First-principles data

When Pt at an Ir site in a-Ir45Ta55 (averaged over the different sites) is calculated with r2SCAN meta-GGA (remark: not checked against measurements; a learned potential made the glass; only 2 sites gave a value), the E_sub with μ_Pt and μ_Ir set to the bulk elements is -0.05 eV.

When Au on Al's site in InAl3As4 [P-43m] (an ordered alloy, in the growth that favours it most, with chemical potentials relative to the elements of 0 eV for Au and -1.17 eV for Al) is calculated with r2SCAN with HSE06 band edges (remark: not checked against measurements), the defect formation energy of the -1 charge state for EF at the valence band edge is 2.42 eV, the defect formation energy of the -2 charge state for EF at the valence band edge is 3.67 eV and the formation energy with the Fermi level at midgap is 1.35 eV.

We ran LAK on r2SCAN geometries on an O atom (bonded to 1 In and 2 Ga; 3.50 Å from the defect) at an O vacancy with one H 2.9 Å away (charge -1; as H on metal; the missing O was bonded to 2 In and 2 Ga; the metals nearest to the vacant site are Zn at 0.9 Å, In at 2.2 Å, In at 2.4 Å, Ga at 2.6 Å and Zn at 3.4 Å) in amorphous 2:3:1 indium-gallium-zinc oxide (remark: such values missed their lab check; a learned potential made the glass; metals trap two of the electrons, and in HSE06 such forms are almost never as stable as charge +1) and found that its C_Q(¹⁷O) is 5.68 MHz.

We ran binary-encounter-Bethe (BEB) theory on G0W0 levels//ωB97X-D3(BJ) on gaseous InH(NH2)2 (name: diamidohydridoindium) (remark: not checked against measurements) and found that its electron-impact ionization rate constant (Maxwellian EEDF, Te = 2 eV) is 4e-16 m³/s, its electron-impact ionization rate constant (Maxwellian EEDF, Te = 3 eV) is 2.8e-15 m³/s, its electron-impact ionization rate constant (Maxwellian EEDF, Te = 5 eV) is 1.6e-14 m³/s and its electron-impact ionization rate constant (Maxwellian EEDF, Te = 10 eV) is 7.7e-14 m³/s.

When a Cr substitutional (Cr_C) in diamond (C) (charge 0, spin 1, about Td symmetry, nucleus: C with 4 C at 1.54 to 1.55 Å, 4.38 Å from the atom with the most spin, mean of 12 alike) is calculated with DD-PBE0 on HSE06 geometries, the isotropic HFCC for ¹³C is 0.28 MHz, the axial component b of the carbon-13 hyperfine tensor (A∥ = a + 2b) is 0.22 MHz and the N↑ − N↓ in the atom's Voronoi cell is 0.000 electrons.

We ran RPBE on r2SCAN geometries on an excess Nb atom in non-crystalline Ni50Ta50 (initially placed in the largest voids and relaxed, averaged over sites) (remark: not checked against measurements; a learned potential made the glass) and found that its incorporation energy with respect to bulk Nb is 0.54 eV.

We ran HSE06 ΔSCF on a Si atom (bonded to 1 O at 1.65 Å, 2 N at 1.72 to 1.73 Å and 1 Si at 2.30 Å; 1.4 Å from the defect's centre; 1.2 Å into the amorphous Si3N4 from the interface) at an O vacancy (charge 0; 0.2 Å into the amorphous SiO2 from the interface) in a stack of SiO2 with an underlying Si3N4 layer (remark: atoms' shifts narrowly missed their lab check; one small model of the interface; the frozen core made Si's shifts 12% too large in test molecules) and found that its Si 2p CLS vs. the same atom with the defect absent is -0.72 eV.

When Mn substituting for Al at the Σ11 (113)[1-10] symmetric tilt grain boundary of L1₂ Al3Sc (with 0.9 solute atoms per square nanometre) is calculated with PBEsol + Landauer transport (remark: the same calculation in r2SCAN missed its lab check on pure metals' clean boundaries; what a magnetic solute adds depends strongly on the functional; may not be converged), the RA of the spin-up channel alone is 3.20 fΩ m² and the spin-down RA product is 3.41 fΩ m².

When interstitial H near the interface of amorphous Al2O3 on bixbyite In2O3(001) (2.6 Å into the bixbyite In2O3 from interface 2, bonded to 1 O at charge +1, bonded to 1 Al + 1 In at charge -1) is calculated with HSE06 hybrid DFT (remark: one site in one model), the net magnetic moment (spin only) in charge state 0 is 1 μ_B, the IAO partial charge on H (charge state 0) is 0.06 e and the Hirshfeld spin population of the most spin-polarized atom, H, charge state 0 is 0.43 μ_B.

We ran r2SCAN+rVV10 on the reaction B-O + HCl → B-Cl + H-O of one molecule with one B-O bond in B-doped silica glass with B/Si = 4/15 (simulated as Si30B8O72) (at the transition state, at one 1.37 Å B–O bond picked for a low product, with the attacked B bonded to 3 O, and the leaving O to 2 B at 130° to the bond) (remark: the glass is a bond-switching model) and found that its q_Bader(attacked B) is 2.38 e, its leaving O Bader charge is -1.55 e, its Bader effective charge of the Cl atom originating from the molecule is -0.62 e and its AIM charge on the hydrogen atom being transferred is 0.60 e.

When an O vacancy holding one H (charge 0; as H on metal; the missing O was bonded to 3 Ga; nearest metals Ga at 1.7 Å, Ga at 1.9 Å, Ga at 2.2 Å, Ga at 3.0 Å and Zn at 3.4 Å) in non-crystalline InGaZnO4 formed by cooling at 3 kelvin per picosecond is calculated with HSE06 on r2SCAN geometries (remark: not checked against measurements; a learned potential made the glass; this form is never the stable one in HSE06), the overall ESR hyperfine broadening from In, Ga and H nuclei (standard deviation σ) is 65.9 mT, the second-moment width √M2 of the full In, Ga and H ESR hyperfine envelope omitting the nucleus with the largest share of M2 is 31.2 mT and the participation ratio P of the spin distribution (~170-atom cell, whole cell = 1) is 0.054.

When a pair made of Si incorporated on the Al sublattice and C incorporated on the Al sublattice (Si_Al–C_Al) in corundum (Al2O3) (charge -1, spin 1/2, about C1 symmetry, nucleus: O with 1 C at 1.43 Å and 3 Al at 1.92 to 2.07 Å, 1.43 Å from the atom with the most spin) is calculated with HSE06 hybrid DFT, the net p-electron spin within the atom's projector augmented-wave sphere is 0.032 electrons.

When the reaction Si-O + NH3 → Si-NH2 + H-O of one molecule with one Si-O bond in compacted amorphous SiO2 (attack on Si bonded to 4 O, cleaving one 1.63 Å bond to O that bridges 2 Si at 138°, site chosen for low product energy) is calculated with rev-vdW-DF2 on r2SCAN+rVV10 geometries (remark: barely checked against measurements; the glass is a bond-switching model; other bonds change too; probably about 0.2 eV too low, to judge by coupled cluster on molecules; includes the molecule's move from another atom, where it may react more easily), the barrier height from the molecule's lowest-energy configuration adjacent to the bond is 0.88 eV.

We ran LAK with a full core hole on r2SCAN geometries on an O atom (neighbours Ga at 1.82 Å (which has 5 O), In at 2.07 Å (5 O), In at 2.08 Å (6 O)) in amorphous oxide of In and Ga in the atomic ratio 1:5 (defect-free, melt-quenched sample 5, broadened by 1 eV, energy scale aligned to the experimental peak of ZnO) (remark: not checked against measurements; a learned potential made the glass) and found that its O K-edge absorption intensity at the top of peak 1 of 3 (as a cross section) is 1.02 Mb, its O K-edge absorption cross section at the 2nd of 3 peaks is 0.79 Mb and its absolute height of the 3rd of 3 oxygen K-edge absorption peaks is 0.73 Mb.

We ran r2SCAN on HSE06 geometries on a pair made of an Al vacancy defect and Ga incorporated on the Al sublattice (v_Al–Ga_Al) in 2H-AlN (charge -2, spin 1/2, about Cs symmetry, nucleus: N with 2 Al at 1.86 Å and 1 Ga at 1.92 Å, with the most spin) and found that its CQ(¹⁴N) is 4.50 MHz and its N↑ − N↓ in the atom's Voronoi cell is 0.759 electrons.

We ran r2SCAN on HSE06 geometries on a pair made of Si incorporated on the B sublattice and Al incorporated on the B sublattice (Si_B–Al_B) in hexagonal BN (at the measured lattice, charge 0, spin 1/2, about C1 symmetry, nucleus: N with 1 B at 1.41 Å, 1 Si at 1.68 Å and 1 Al at 1.75 Å, 1.68 Å from the atom with the most spin) (remark: in a test radical the isotropic part was over 25% off the all-electron value) and found that its a_iso(¹⁴N) is 16.7 MHz and its axial part b of the ¹⁴N hyperfine interaction (A∥ = a_iso + 2b) is 5.33 MHz.

We ran r2SCAN+rVV10 on a C atom (bonded to 3 H and O; one of 4 alike) of intact adsorbed Ti(OMe)4 on bare NiSi(010), in the setting Pnma, whose b is the shortest axis (coverage 0.89 per nm²) (remark: the thin slab distorts; the surface is metastable, as it has a lower form; partly dissociated, with a bond stretched by over 18%) and found that its internuclear distance of the carbon-hydrogen bond is 1.09 Å, its internuclear distance of the carbon-oxygen bond is 1.43 Å and its z coordinate relative to the highest non-hydrogen atom of the slab without adsorbate is 2.7 Å.

When GaN(10-10) with NH2 singly capping each uppermost Ga and H singly capping each uppermost N, 1.0 NH2 per nm² of which are substituted by Br (surface area of 0.99 nm² per cell) is calculated with r2SCAN+rVV10, the mean Bader charge before modification of surface Ga bonded to 1 Br of the added atoms is 1.69 e, the Q_Bader (mean, after modification) of surface Ga bonded to 1 added Br is 1.62 e, the initial mean bond distance to back-bonded N neighbours, intact bonds, for surface Ga that takes up 1 added Br is 1.955 Å and the mean Ga–N back-bond length after modification, intact back bonds of surface Ga bonded to 1 added Br is 1.929 Å.

We ran r2SCAN+rVV10 on the clean W(110) surface after uptake of 3.5 Br atoms/nm² (surface area of 0.85 nm² per cell) and found that its number of back bonds broken in the simulation cell is 0.

When the second intermediate in the aqueous cleavage of the Si-Si bond of SiHF-Si on an edge of a ten-atom cage cut from silicon and capped with H, as on a (100) face (a cluster model of silicon) by F⁻ with NH4⁺ (3 further explicit waters, etchant at 1 mol/L, its parts already together, associative path; at this point: with the bond broken and a new group on the center) is calculated with ωB97M-V/SMD//B3LYP-D4, the IAO-derived charge of the silicon center is 1.33 e and the intrinsic atomic orbital (IAO) charge of the departing silicon is -0.38 e.

We ran PBE0-D3(BJ)//ωB97X-D3(BJ) on the gas-phase dissociation Zr(NCO)(NMe2)3 → Zr(NCO)(NMe2)2 + NMe2 (remark: not checked against measurements) and found that its ΔE_diss(0 K) is 3.71 eV.

We ran transition-state theory on ωB97M-V//r2SCAN+rVV10 on the etch step (*Ge)3Ge(OCH3) + HF(g) → (*Ge)2GeF(OCH3) + *GeH (HF breaking the Ge-Ge back bond) on H-terminated Ge(111) with one H per top-layer Ge atom (surface area of 1.25 nm² per cell) (remark: r2SCAN+rVV10 missed its lab check on barriers) and found that its log10 of the rate in s⁻¹ at which a free site reacts over the barrier with the gas at 1 Torr, 25 °C is -26.2, its log10 of the rate in s⁻¹ at which a free site reacts over the barrier with the gas at 1 Torr, 250 °C is -13.6, its log10 of the rate in s⁻¹ at which a free site reacts over the barrier with the gas at 1 Torr, 600 °C is -6.8, its log10 of the surface reaction rate constant in s⁻¹ at 25 °C, from the adsorbed state is -25.0, its log10 of the surface reaction rate constant in s⁻¹ at 250 °C, from the adsorbed state is -8.9 and its log10 of the surface reaction rate constant in s⁻¹ at 600 °C, from the adsorbed state is -0.2.

We ran RPBE on rescaled r2SCAN geometries on an isolated 1.86 nm thick (0001) slab of Ti [P6_3/mmc] (8-atomic-layer-thick film) (remark: functionals differ widely on its moments) and found that its highest atom-resolved magnetic moment is 0.71 μ_B, its lowest site magnetic moment (largest moment taken as positive) is -0.14 μ_B and its net total of the atom-resolved magnetic moments (8-atom cell) is 1.20 μ_B.

When Mo3Si [Pm-3n] (Cr3Si-type structure, in shear on (001) along [010], other stresses relaxed) is calculated with RPBE (remark: past the first instability in r2SCAN), the Cauchy shear stress at 31.5% shear strain is 21.3 GPa, the Cauchy shear stress at 35% shear strain is 21.5 GPa, the Cauchy shear stress at 38.5% shear strain is 21.3 GPa and the Cauchy shear stress at 42% shear strain is 20.5 GPa.

When CH3I(ads) → CH3(ads) + I(ads) on HfSi(210) (Si termination, b < c < a setting) is calculated with harmonic transition-state theory on r2SCAN+rVV10//rev-vdW-DF2 (remark: the same calculation in rev-vdW-DF2 missed its lab check on barriers), the log10 of the forward rate constant in s⁻¹ at 200 °C is 5.4, the log10 of the forward rate constant in s⁻¹ at 300 °C is 6.6, the log10 of the forward rate constant in s⁻¹ at 400 °C is 7.5, the lg(k_rev/s⁻¹) at 300 °C, site-normalised, unit coverages is -2.2 and the log10 γ at 300 °C, γ = reaction probability per gas-surface collision is -0.2.

We ran r2SCAN ΔSCF on HSE06 geometries on a Hf atom (bonded to 5 O at 1.95 to 2.20 Å and 1 H at 2.02 Å; bonded to the added H; 0.8 Å into the amorphous HfO2 from the interface) at an O vacancy with added H (charge +1; 1.2 Å into the amorphous HfO2 from the interface) in a stack of amorphous HfO2 on amorphous SiO2 (remark: atoms' shifts narrowly missed their lab check; one small model of the interface; the frozen core made Hf's shifts 21% too large in test molecules) and found that its Hf 4f binding energy shift relative to the average inside the defect-free amorphous HfO2 is 0.32 eV.

When Au on Si's site next to Se on Si's site in diamond cubic Si [Fd-3m] (charge +2, spin 1/2, about Cs symmetry, nucleus: Si with 4 Si at 2.35 to 2.36 Å, 3.76 Å from the atom with the most spin, mean of 2 alike) is calculated with PBEsol on HSE06 geometries, the N↑ − N↓ in the atom's Voronoi cell is 0.030 electrons.

When O_i near the o-Hf0.5Zr0.5O2(100)/a-SiO2 interface (3.0 Å into the orthorhombic Hf0.5Zr0.5O2 from interface 2, bonded to 1 Hf + 2 Zr at charge +1, bonded to 1 Hf + 2 Zr at charge -2) is calculated with HSE06 hybrid DFT (remark: one site in one model; the defect moves or rebonds away from this site; its depth differs with its charge; this method missed its lab check), the trap level Et(0/-2) referenced to EV of orthorhombic Hf0.5Zr0.5O2 is 2.41 eV, the E_CBM(orthorhombic Hf0.5Zr0.5O2) − ε(0/-2) is 3.16 eV, the ε(0/-2) − E_VBM, a-SiO2 is 2.80 eV and the trap level (0/-2) below EC of a-SiO2 is 4.67 eV.

When a surface O atom (bonded to H and 2 Zn; accepting an H bond from O; 0.1 Å above the adsorbate-free surface's top heavy atom; one of 2 alike) beside intact adsorbed Hf(NMe2)4 on hydroxylated (0001) slab of wurtzite ZnO (bridging OH: 5.6 nm⁻²) (θ = 0.92 nm⁻²) is calculated with r2SCAN+rVV10 (remark: the slab has an unscreened polarization field; a bond of the surface opens), the internuclear distance of the oxygen-hydrogen bond is 0.96 Å, the length of the shortest oxygen–zinc bond is 2.03 Å, the longest O–Zn bond length is 2.06 Å and the H···A hydrogen-bond length (accepted from O) is 2.28 Å.

When a Zn atom (bonded to 4 O; 3.21 Å from the defect) at an O vacancy (charge +2; the missing O was bonded to 4 Zn; nearest metals Zn at 2.1 Å, Zn at 2.4 Å, Zn at 2.5 Å, Zn at 3.1 Å and Zn at 3.2 Å) in amorphous oxide of In and Zn in the atomic ratio 1:5 is calculated with r2SCAN meta-GGA (remark: such values missed their lab check; a learned potential made the glass; includes a lasting rearrangement of the glass), the QCC C_Q for Zn-67 is 24.2 MHz and the electric field gradient asymmetry parameter is 0.56.

We ran DFT (PBEsol) on perovskite-phase BaTiO3 with Ce occupying 1 of the Ti sites in 8 formula units (single-domain R3m phase at 0 K, strain fixed at the stress-free geometry, pseudocubic a ≤ b ≤ c) (remark: the same calculation in r2SCAN+rVV10 missed its lab check; the cell is polar, so this may be a frozen ferroelectric's response) and found that its average static dielectric constant is 33.9, its static relative permittivity along the a axis is 33.9, its zero-frequency dielectric constant for E ∥ b is 33.9 and its static dielectric constant along c is 33.9.

We ran r2SCAN with HSE06 band edges on Sc incorporated on the Al sublattice (Sc_Al) in ordered Ga0.125Al0.875N [Cm] (ordered alloy, substitution at a 2a site surrounded by 4 nitrogen atoms on average 1.90 Å away, grown to best favour this substitution, with scandium and aluminum chemical potentials of -3.06 and -1.96 eV referenced to the pure elements) (remark: not checked against measurements) and found that its defect formation energy of the 0 charge state for EF at the valence band edge is 1.23 eV, its defect formation energy of the -1 charge state for EF at the valence band edge is 6.82 eV and its formation energy with the Fermi level at midgap is 1.23 eV.